trigonal In2Ga4P5As (P3m1), lead on the gallium site (site 2 of 4), 1 out of 16 / HSE06 (remark: doubtful) / net spin magnetic moment per cell: 0.000 μ_B / largest single-site spin moment (m_max): 0.000 μ_B
Ga2AlAs3 (C2) / PBEsol / atomic volume: 23.0 Å³ per atom
triclinic W3CrB4 (P1), carbon on the boron site (site 4 of 4), 1 out of 16 / OFR2 (remark: doubtful: it includes the strain energy of another functional's geometry) / energy of substitution: 2.15 eV
Sc12InAl3 (P4/mmm) / r2SCAN / DOS near EF (about ±0.4 eV): 1.312 states/eV per atom
trigonal Zr3Ti3Ge2Si (P31m), neutral germanium-site vacancy, supercell of 27 atoms / r2SCAN+D3(BJ)-ATM / DOS near EF (about ±0.4 eV): 0.661 states/eV per atom
rhombohedral Cd6S5Se (R3), gallium on the cadmium site (site 1 of 4), 1 out of 12 / OFR2 (remark: doubtful: it includes the strain energy of another functional's geometry) / energy of substitution: 0.99 eV
Zr2SSe3, chlorine on the selenium site (site 3 of 3) in a sheet, 1 out of 18 / SOGGA (remark: doubtful) / workfunction: 4.99 eV
cubic KRbCoF6 (F-43m) / TM / DOS near EF (about ±0.4 eV): 0.467 states/eV per atom / spin polarization P close to the Fermi level: -97.33 % / largest single-site spin moment (m_max): 0.773 μ_B
orthorhombic Cd2ZnSeTe2 (Cmc21), (100) face, 19.8 Å thick film / r2SCAN+D3(BJ)-ATM / valence band maximum below the vacuum level: 5.61 eV
monoclinic Sc2Ga3AlN6 (C2/m), (100) face, 4.5 Å thick film / HISS+SOC / EA: 2.49 eV
rhombohedral Nb2W2O11 (R-3m), isolated sheet, 2-layer slab / rVV10 / EA: 6.68 eV
tetragonal MgRhZn (I4/mmm) / PET-OMat-S (machine-learned potential) / atomic volume: 16.5 Å³ per atom
Zr2TaWC4 (P2/m), neutral C vacancy (next to 1 Ta, 2 W and 3 Zr), 32-atom cell / r2SCAN+SOC / DOS near EF (about ±0.4 eV): 0.256 states/eV per atom
tetragonal Tl2CrFeF6 (I4/mmm), neutral native iron interstitial, supercell of 30 atoms / PBEsol+U (remark: doubtful: the moment doesn't fit the electron count, so bands are partly filled on this k-mesh) / net spin magnetic moment per cell: 26.89 μ_B / largest single-site spin moment (m_max): 3.737 μ_B
rhombohedral Pt3Cu4 (R3) / PBEsol / DOS near EF (about ±0.4 eV): 0.705 states/eV per atom
ScZnSn (Pnma), (100) surface, 13.3 Å film / r2SCAN / ⟨dNN⟩: 2.738 Å / film thickness (nucleus to nucleus): 13.33 Å / separation of the closest pair of atoms: 2.637 Å
cubic GdV4Mn3O12 (Im-3), cobalt on the manganese site, 1 out of 6 / PBEsol / energy of substitution: 1.42 eV
tetragonal SrGa2Al6 (P4/mmm) / r2SCAN+rVV10 / DOS near EF (about ±0.4 eV): 0.388 states/eV per atom
trigonal In2AlAs3 (P-3m1) / PBEsol / atomic volume: 21.1 Å³ per atom
orthorhombic ScAuO3 (Cmmm), neutral lithium interstitial, 30-atom cell, chemical potentials of the pure elements / PBEsol / energy of formation: -1.89 eV
orthorhombic CuC2N3 (Cmcm) / rev-vdW-DF2 / computed widest band gap in the vicinity of the Fermi level: 2.099 eV / computed gap between the highest occupied and lowest unoccupied levels: 2.099 eV
trigonal Y3NiCu2Al3 (P31m), neutral native copper interstitial, supercell of 27 atoms / r2SCAN / DOS near EF (about ±0.4 eV): 0.584 states/eV per atom
Sb3Se4 (R-3m), sheet, 2 layers / r2SCAN+D3(BJ) / DOS near EF (about ±0.2 eV): 0.389 states/eV per atom
orthorhombic Ga5N2P3 (Imm2), (100) face, 7.1 Å thick film / HSE06 / surface energy per unit area: 0.71 J/m^2
orthorhombic CrAsTe (Pca21), (100) face, 9.4 Å thick film / HSE06 / EA: 4.79 eV
tetragonal BaCuBi (I41md), (110) face, 8.3 Å thick film / HSE06 / computed minimum vertical band gap: 0.837 eV
Ta5Mo (P-3m1), (10-10) surface, 8.0 Å film / HSE06 (remark: doubtful: it includes the strain energy of another functional's geometry) / surface energy per unit area: 3.15 J/m^2
Mg6TeSe5 (C2/m) / HSE12 / speed of sound (shear waves, polycrystal): 3.142 km s⁻¹ / ΘD (elastic): 373.5 K
hexagonal Y3MnAl3Ge2 (P-62m), (10-10) face, 17.9 Å thick film / HISS (remark: not the ground state; doubtful: it includes the strain energy of another functional's geometry) / surface energy per unit area: 1.28 J/m^2
trigonal ScZr3Zn8 (P3m1), tantalum on the zirconium site (next to 12 Zn and 4 Zr), 1 out of 9 / r2SCAN / lattice constant a: 5.205 Å / cell parameter along the c axis: 8.349 Å / average bond length at the dopant site (16 nearest neighbors): 3.027 Å / relative variation of the volume per atom: -0.962 %
tetragonal Zr2PdAl2 (P4/mbm), (100) face, 9.7 Å thick film / HSE06 (remark: doubtful: it includes the strain energy of another functional's geometry) / surface energy per unit area: 2.02 J/m^2
tetragonal Sr2Rh3PdGe4 (P-4m2), neutral germanium-site vacancy (site 1 of 3), supercell of 30 atoms / BEEF-vdW / DOS near EF (about ±0.4 eV): 0.620 states/eV per atom